DFT results

crystal	symmetry	case	method	density of states within about 0.4 eV of the Fermi level [states/eV per atom]	energy relative to the P3m1 order with 20% unlike pairs [meV/atom]
NbTaHf2N4	P-6m2	P-6m2 ordered phase, 40% dissimilar pairs	DFT-PBEsol	0.342	1.245